| crystal | system | method | remark | core-level Hf 4f7/2 binding-energy shift (relative to the substrate's own line) [eV] |
|---|---|---|---|---|
| bare (-111) surface of monoclinic HfO2 | surface Hf atom (bonded to 6 O, and to F of the adsorbate; 1.3 Å below the adsorbate-free surface's top heavy atom; one of 4 alike) beside the adsorbed product of the step WF6 → WF5* + F*, surface coverage 0.76 nm⁻² | HSE06 ΔSCF on r2SCAN+rVV10 geometries | its lab check passed, but had no case like this; the product may have lower forms; less sure for a transition metal in a compound | 0.19 |